First-principles data

At the r2SCAN level, the (110) surface of MoNiCu2 (P4mm) (7.3 Å film) shows a density of states within about 0.2 eV of the Fermi level of 0.666 states/eV per atom. According to r2SCAN+rVV10, LaGaSe2 (Cmcm) has a density of states within about 0.2 eV of the Fermi level of 0.140 states/eV per atom. At the r2SCAN level, a (10-10) film of MgPd3Cu2 (about 7 Å thick ({211} on the underlying cubic axes)) shows a density of states within about 0.2 eV of the Fermi level of 0.277 states/eV per atom. According to HISS+SOC, a (110) film of Ca2Sn2AsP (about 12 Å thick, with Sr for the outermost Ca) has a density of states within about 0.2 eV of the Fermi level of 0.227 states/eV per atom. At the HSE03 level, TaAl (110) (No. 141) (11.1 Å thick) shows a density of states within about 0.2 eV of the Fermi level of 0.534 states/eV per atom. According to r2SCAN+SOC, Pt₂Te (0001) (No. 194) (4.3 Å thick) has a density of states within about 0.2 eV of the Fermi level of 0.762 states/eV per atom. According to r2SCAN, a (101)-oriented film of CaY₄Pt₅ (roughly 10 Å in thickness, corresponding to a {510} face of the cubic parent) has a density of states within about 0.2 eV of the Fermi level of 0.534 states/eV per atom. At the r2SCAN level, TiRh₂Al (100) (No. 139) (8.2 Å thick) shows a density of states within about 0.2 eV of the Fermi level of 0.668 states/eV per atom. According to r2SCAN, a (101)-oriented film of Ag₂Cu₃ (~8 Å thick, outermost Ag replaced by Ir) has a density of states within about 0.2 eV of the Fermi level of 0.540 states/eV per atom. According to HISS, the (100) surface of Fe4Co3Pd (I4/mmm) (3.8 Å film) has a density of states within about 0.2 eV of the Fermi level of 0.100 states/eV per atom, a spin polarisation near the Fermi level of 89.86 % and a largest spin moment on one atom of 3.361 μB. At the BLYP level, PtAg₂ (No. 164) shows a density of states within about 0.2 eV of the Fermi level of 0.364 states/eV per atom and a mean Fermi velocity of 8.886 10⁵ m/s. At the HSE06 level, Pd₈Cu₂In (100) (No. 12) (6.6 Å thick) shows a density of states within about 0.2 eV of the Fermi level of 0.420 states/eV per atom. According to HSE06, the (110) surface of Zr4CN (I41md) (8.1 Å film) has a density of states within about 0.2 eV of the Fermi level of 0.476 states/eV per atom. According to mTASK, YIr₂B₂ (010) (No. 70) (6.9 Å thick) has a density of states within about 0.2 eV of the Fermi level of 0.373 states/eV per atom. At the PBEsol level, YRh₂Zn₂ (No. 127) shows a density of states within about 0.2 eV of the Fermi level of 0.321 states/eV per atom. According to r2SCAN, a (101̄0)-oriented film of MgSc₃In₂ (roughly 9 Å in thickness, corresponding to a {211} face of the cubic parent) has a density of states within about 0.2 eV of the Fermi level of 0.946 states/eV per atom.